DFT results

ordered In0.8Ga0.2Sb (Imm2, #44) by SCAN (remark: doubtful: it includes the strain energy of another functional's geometry) -> formation energy -0.17 eV/atom
Ga2In4SeS5, 2D sheet by PET-MAD-S 1.6 (machine-learned potential) -> formation energy -0.70 eV/atom
LiBiBa6N2 (lithium bismuth barium nitride) (P-6m2, #187) by SevenNet-0 (machine-learned potential) -> formation energy -0.60 eV/atom
YGaO3 (R-3c) by PBEsol -> formation energy -2.79 eV/atom
Ge2Bi2SeTe4 (Cm) by PBE (remark: doubtful: it includes the strain energy of another functional's geometry) -> formation energy -0.11 eV/atom
ordered PbHf0.5Ti0.5O3 (R3m, #160) by PBEsol (remark: doubtful: it includes the strain energy of another functional's geometry) -> formation energy -2.45 eV/atom
Al2ZnP2I2 (Fmm2, #42), 2D sheet, 1 monolayer by PET-MAD-S 1.6+D3(BJ) (machine-learned potential) -> formation energy -0.42 eV/atom
NiAsSe3 (C2/m, #12) by LDA -> formation energy -0.10 eV/atom